DFT results

r2SCAN gives Re at the Σ5 (210)/[001] symmetric tilt GB in body-centred cubic Mo (1 solute atom per 0.89 nm²) (remark: not checked against measurements) an E_seg^FS (substitutional site in bulk Mo → as-cleaved surface site, negative = bound) of 0.00 eV.

r2SCAN predicts that Cl at the coincidence interface of Mo(110) with N-terminated TiN(111) (one solute atom per 0.98 nm², matched at 14:13 surface cells, rotated by 0.8°, TiN strained by 0.2% and -2.7%) (remark: not checked against measurements; an idealized interface, with no sites tried inside the TiN; the fracture surfaces are metastable) has a solute free-surface segregation energy, TiN fracture surface vs bulk Mo substitutional site (negative if favourable) of -5.24 eV.